DFT results

- Sc-Zn-Ga-Al compound ScZnGaAl (Pmmm, #47): HSE06 N(E) within ~0.4 eV of E$_F$ 0.254 states/eV per atom
- Cr2Te2BrI, sheet: optPBE-vdW N(E) within ~0.4 eV of E$_F$ 0.230 states/eV per atom, spin polarisation in the vicinity of the Fermi level 74.01 %, largest on-site spin moment 3.037 μB
- Cr-Co-Ir compound Cr$_2$Co$_3$Ir$_3$ (Fmmm, #69): PBEsol+SOC (remark: doubtful) N(E) within ~0.4 eV of E$_F$ 1.108 states/eV per atom, largest on-site spin moment 1.896 μB, largest absolute orbital contribution to an atom's magnetic moment 0.076 μB
- Sn3Si4 (C2/m), neutral Sn interstitial, 42-atom cell: r2SCAN (remark: doubtful: the cell, or its vacuum, may be too small for this result) N(E) within ~0.4 eV of E$_F$ 0.131 states/eV per atom
- MgGa2 (Fd-3m), neutral Ga vacancy, 48-atom cell: r2SCAN+SOC N(E) within ~0.4 eV of E$_F$ 0.393 states/eV per atom
- A15 Nb$_3$Ir, Li$_\text{Ir}$ defect, 1 out of 8: HLE17 N(E) within ~0.4 eV of E$_F$ 0.977 states/eV per atom
- Y4PtGa3 (Cm), neutral Ga interstitial, 32-atom cell: PBEsol (remark: doubtful: it relaxed to a cell whose proportions differ from the given one's by over 8%) N(E) within ~0.4 eV of E$_F$ 0.731 states/eV per atom
- Pt-Ni-Al compound PtNi$_3$Al$_4$ (I4/mmm, #139), neutral Al$_\text{Pt}$ defect, simulation box of 32 atoms: LDA N(E) within ~0.4 eV of E$_F$ 0.362 states/eV per atom